DFT results

- V_N–O pair near the Al2O3/GaN(0001) heterointerface, 0.9 Å inside GaN from interface 2, Al2O3/GaN on the (000-1) N face: r²SCAN (remark: one site in one model; not checked against measurements) O binding energy at fixed charge state q = +1 (free-atom reference, positive = bound) 7.90 eV, O binding energy Eb (free-atom reference, positive if bound, EF at GaN midgap) 7.90 eV, energy cost of removing the bound O as a free atom with EF at the conduction band edge of GaN 7.90 eV
- regular As-As bond + O, near the Al2O3/In0.5Ga0.5As(001) interface, As-terminated, 1.2 Å deep in In0.5Ga0.5As, interface 1, top As-terminated In0.5Ga0.5As(001)/Al2O3 interface: r²SCAN (remark: one site in one model; the passivant doesn't stay bonded at the defect; the defect moves or rebonds away from this site; not checked against measurements) binding energy (BE) relative to gas-phase atomic O (EF − E_VBM = 0 in In0.5Ga0.5As, positive means bound) 5.38 eV, O binding energy Eb (free-atom reference, positive if bound, EF at In0.5Ga0.5As midgap) 5.57 eV, energy cost of removing the bound O as a free atom with EF at the conduction band edge of In0.5Ga0.5As 5.77 eV